Relaxed structures from a DFT study of a recoiling P atom in InP (F-43m); bonded to 4 In, 144-atom cell at 0 K, 48° from pointing at a bonded neighbour, on a line that passes 1.7 Å from the In atom 4.6 Å ahead

They can include metastable forms, forms that only their symmetry keeps from distorting, and reference structures, such as a clean host or a free molecule. Many lattices were held, and may come from another functional. Learned potentials proposed many of the starting structures, and made any amorphous part.

A supercell after a recoil (72 In and 72 P atoms), relaxed in r2SCAN:
144
Lattice="11.8041 -8.8531 -8.8531 11.8041 -8.8531 8.8531 -11.8041 -8.8531 8.8531" pbc="T T T"
In 8.914 -8.962 -5.879
P 16.236 -13.297 -4.382
P 7.408 -10.416 -4.416
P 13.325 -10.406 -4.419
In 11.817 -8.95 -2.967
In 5.93 -8.943 -2.957
In 8.876 -11.897 -2.944
In 14.979 -11.594 -2.852
In 11.809 -14.723 -2.634
P 4.442 -10.405 -1.488
P 10.348 -10.407 -1.467
P 7.426 -7.455 -1.515
P 4.459 -4.49 -1.499
P 16.349 -16.284 -1.385
P 7.372 -13.341 -1.448
P 13.453 -13.155 -1.429
P 10.208 -16.248 -1.295
In 5.956 -5.979 -0.053
In 2.972 -2.957 -0.091
In 2.972 -14.83 -0.007
In 14.761 -14.83 -0.016
In 5.889 -11.88 0.01
In 11.823 -11.854 0.034
In 2.981 -8.911 -0.013
In 8.86 -8.939 -0.009
In -0.006 -0.1 0.004
In 8.739 -14.814 0.127
P -1.64 -7.452 1.269
P 1.521 -4.419 1.344
P 1.465 -16.296 1.44
P 1.529 -10.481 1.383
P 4.517 -7.452 1.428
P 13.289 -16.298 1.472
P 19.24 -16.316 1.527
P 4.425 -13.363 1.5
P 16.217 -13.386 1.533
P -1.463 -13.345 1.469
P 10.336 -13.343 1.493
P 7.385 -10.411 1.474
P 13.342 -10.389 1.471
P -1.422 -1.601 1.515
P 7.308 -16.324 1.567
In -0.068 -8.954 2.598
In 3.068 -5.871 2.804
In 2.924 -17.777 2.902
In 14.779 -17.782 2.931
In 0.024 -14.819 2.944
In 11.827 -8.901 2.933
In 8.809 -17.792 3.012
In 5.851 -14.85 3.02
In 17.751 -14.859 3.002
In 11.804 -14.837 2.952
In -2.889 -11.855 2.99
In 2.962 -11.871 2.974
In 8.853 -11.878 2.96
In 14.771 -11.858 3
In 5.929 -8.927 2.953
In -2.88 -5.997 2.963
In 0.072 -3.123 2.991
P 0.96 -6.898 3.546
P 13.304 -19.257 4.414
P -1.434 -16.302 4.424
P 4.349 -16.342 4.448
P 10.33 -16.317 4.438
P 16.239 -16.317 4.436
P 7.366 -13.358 4.432
P 13.283 -13.358 4.428
P -4.385 -13.343 4.425
P 1.472 -13.329 4.436
P 4.451 -10.392 4.444
P 10.342 -10.388 4.4
P -1.401 -10.315 4.367
P -4.394 -7.447 4.429
P 7.393 -7.444 4.423
P 7.287 -19.255 4.488
P -1.424 -4.543 4.508
P 0.98 -8.007 5.395
In 8.856 -20.712 5.87
In 14.786 -20.74 5.876
In 11.828 -17.788 5.896
In 8.786 -14.892 5.89
In -2.896 -14.816 5.897
In 2.946 -14.802 5.902
In 14.773 -14.827 5.905
In -5.847 -11.871 5.914
In 5.914 -11.878 5.922
In 11.778 -11.892 5.885
In 0.054 -11.778 5.901
In -2.867 -8.872 5.91
In 8.861 -8.93 5.895
In -5.869 -5.98 5.915
In 5.903 -5.976 5.882
In 5.566 -18.002 5.992
In 3.101 -9.008 6.111
P 13.309 -22.234 7.333
P 10.34 -19.274 7.35
P 7.187 -16.411 7.261
P 10.292 -13.387 7.339
P 13.259 -10.375 7.32
P 7.41 -22.224 7.356
P 1.478 -16.305 7.356
P 13.292 -16.301 7.373
P 4.438 -13.36 7.399
P -1.429 -13.317 7.354
P -4.369 -10.381 7.364
P 7.414 -10.413 7.391
P -7.354 -7.457 7.381
P 1.519 -10.48 7.534
In 8.747 -17.793 8.687
In 11.822 -20.782 8.797
In 2.956 -17.747 8.817
In 5.945 -14.836 8.841
In 11.802 -14.817 8.834
In 8.886 -23.708 8.876
In 0.003 -14.815 8.856
In 2.973 -11.95 8.949
In -2.919 -11.869 8.852
In 8.89 -11.896 8.864
In -5.877 -8.941 8.854
In -0.022 -8.925 8.873
In 5.98 -8.945 8.91
In 6.108 -20.958 9.076
P 7.401 -19.235 10.327
P -1.471 -16.305 10.312
P 4.469 -16.336 10.301
P -4.409 -13.352 10.306
P 7.418 -13.376 10.339
P -7.368 -10.406 10.314
P 4.468 -10.42 10.35
P 1.476 -13.407 10.387
P -1.495 -10.402 10.38
In 5.924 -17.777 11.831
In 2.973 -14.868 11.817
In -2.949 -14.829 11.786
In -5.888 -11.896 11.791
In 0.001 -11.884 11.822
In 5.948 -11.895 11.81
P 4.461 -19.251 13.304
P 1.488 -16.312 13.281
P -1.484 -13.368 13.281
P 4.462 -13.38 13.267
In 0.002 -14.843 14.748
In 2.967 -17.766 14.752
P -1.47 -16.318 16.228

A supercell after a recoil (72 In and 72 P atoms), relaxed in r2SCAN:
144
Lattice="11.8041 -8.8531 -8.8531 11.8041 -8.8531 8.8531 -11.8041 -8.8531 8.8531" pbc="T T T"
In 8.886 -8.932 -5.903
P 13.341 -10.291 -4.549
P 16.23 -13.199 -4.396
P 7.409 -10.407 -4.423
In 8.895 -11.883 -2.961
In 11.85 -8.926 -3.02
In 11.849 -14.782 -2.884
In 5.932 -8.961 -2.917
P 14.033 -13.871 -1.958
P 7.415 -13.343 -1.482
P 10.391 -10.38 -1.507
P 7.401 -7.457 -1.468
P 4.424 -4.501 -1.46
P 4.44 -10.395 -1.439
P 14.379 -11.935 -1.009
In 2.965 -14.775 -0.035
In 8.922 -14.796 -0.015
In 5.938 -11.869 -0.005
In 11.994 -11.643 0.018
In 2.969 -8.906 0.037
In 8.897 -8.922 -0.001
In -0.012 -6.013 0.012
In 5.899 -5.992 0.004
In 2.958 -3.003 0.013
In 14.789 -15.115 0.073
P 1.429 -16.217 1.382
P 4.449 -13.33 1.449
P 10.496 -13.298 1.37
P 7.431 -16.265 1.45
P 19.188 -16.324 1.497
P -1.523 -13.317 1.455
P 1.476 -10.39 1.482
P 7.423 -10.4 1.468
P -1.523 -7.499 1.455
P 4.423 -7.415 1.523
P 1.485 -4.518 1.461
P -1.454 -1.566 1.482
P 13.245 -16.425 1.56
P 16.132 -13.549 1.632
P 13.242 -10.284 1.773
In 2.94 -17.644 2.819
In 8.887 -17.763 2.924
In -0.027 -14.792 2.918
In 5.945 -14.789 2.911
In 11.827 -14.82 2.949
In -3.042 -11.867 2.902
In 2.967 -11.873 2.931
In 8.949 -11.88 2.894
In 5.923 -8.924 2.938
In 0.065 -3.022 2.949
In 14.768 -17.849 3.009
In 17.722 -14.921 3.048
In 0 -8.919 2.952
In -2.916 -5.979 2.959
In 2.957 -5.901 3.034
In 14.775 -11.907 3.051
P 4.448 -16.245 4.339
P 7.391 -19.206 4.366
P -1.461 -16.284 4.415
P 10.34 -16.292 4.417
P -4.433 -13.358 4.446
P 1.474 -13.347 4.399
P 7.44 -13.339 4.381
P -1.516 -10.411 4.379
P 4.451 -10.413 4.404
P -4.413 -7.45 4.422
P 1.471 -7.452 4.434
P 7.341 -7.421 4.435
P -1.423 -4.494 4.431
P 13.26 -19.288 4.463
P 16.22 -16.366 4.497
P 13.262 -13.366 4.479
P 10.292 -10.393 4.487
In 3.547 -19.901 5.721
In 5.675 -17.958 5.845
In 3.003 -14.8 5.844
In 8.786 -20.681 5.891
In 14.762 -20.711 5.937
In 11.788 -17.779 5.909
In 8.789 -14.9 5.893
In -2.939 -14.83 5.902
In 14.752 -14.845 5.937
In -5.89 -11.881 5.939
In -0.005 -11.866 5.859
In 5.941 -11.882 5.865
In 11.767 -11.898 5.941
In -2.932 -8.924 5.895
In 2.981 -8.928 5.884
In 8.792 -8.904 5.924
In -5.877 -5.978 5.913
In 5.812 -5.943 5.894
In 11.765 -23.613 5.965
P 7.232 -16.414 7.295
P 1.495 -16.279 7.338
P 1.484 -10.41 7.346
P 7.263 -22.147 7.373
P 13.264 -22.149 7.401
P 10.287 -19.242 7.378
P 13.278 -16.329 7.396
P 10.301 -13.43 7.376
P -1.454 -13.349 7.355
P 4.443 -13.335 7.356
P 7.426 -10.472 7.39
P -4.402 -10.393 7.378
P 13.251 -10.401 7.391
P 4.545 -7.591 7.397
P -1.453 -7.456 7.373
P -7.363 -7.436 7.385
In 8.748 -17.799 8.821
In 5.92 -14.828 8.803
In -2.933 -11.884 8.838
In 2.957 -11.871 8.842
In 0 -8.965 8.838
In 11.76 -8.904 8.836
In 8.774 -23.636 8.855
In 5.614 -20.925 8.916
In 11.779 -20.684 8.865
In -0.004 -14.803 8.86
In 8.895 -11.925 8.87
In 5.979 -9.024 8.881
In -5.867 -8.904 8.851
In 2.668 -17.522 9.167
P 7.197 -19.303 10.235
P -4.407 -13.361 10.286
P 7.389 -13.385 10.329
P 1.481 -13.342 10.337
P -7.357 -10.364 10.312
P -1.467 -10.424 10.318
P -1.463 -16.284 10.353
P 4.462 -16.253 10.368
P 4.44 -10.436 10.352
In 5.899 -17.796 11.835
In -2.975 -14.816 11.81
In -5.855 -11.881 11.761
In -0.022 -11.888 11.825
In 5.932 -11.897 11.814
In 2.948 -14.772 11.858
In -0.07 -17.651 12.003
P 4.433 -19.245 13.334
P -1.521 -13.338 13.305
P 4.45 -13.331 13.319
P 1.484 -16.21 13.381
In 2.937 -17.768 14.796
P -1.538 -16.265 16.237
